DFT results

1. wurtzite lithium chloride(11-20) surface, 13.7 Å thick layer: PBE surface energy per unit area 0.2 J/m²
2. VNbO4 (I-4m2), (100) surface, 5.8 Å film: PBE surface energy per unit area 0.7 J/m²
3. trigonal ZrTi2N3(10-10) surface (P-3m1), 5.3 Å thick layer: PET-OMat-S (machine-learned potential) surface energy per unit area 2.5 J/m²
4. tetragonal Hf4CN2(1 0 0) surface (I-4m2), 4.5 Å thick layer: PBEsol surface energy per unit area 1.8 J/m²
5. tetragonal barium zirconate(1 0 0) surface (I4/mcm), 6.0 Å thick layer: r2SCAN+D3(BJ)-ATM surface energy per unit area 1.3 J/m²
6. rocksalt zirconium carbide(0 0 1) surface (Fm-3m), 9.4 Å thick layer: LDA (remark: doubtful: it includes the strain energy of another functional's geometry) surface energy per unit area 2.1 J/m²; vs measured: ZrC (Fm-3m): mean surface energy = 0.9 J/m²
7. orthorhombic InGa2As3(0 1 0) surface (Cmc2_1), 3.5 Å thick layer: PBEsol surface energy per unit area 0.5 J/m²
8. SnS2 (Fd-3m), (001) surface, 13.2 Å film: TPSS (remark: doubtful: it includes the strain energy of another functional's geometry) surface energy per unit area 0.3 J/m²